Calculated properties

We ran r2SCAN on CdKCs$_2$F$_5$ (space group Immm) and found that its formation enthalpy is -2.7 eV per atom.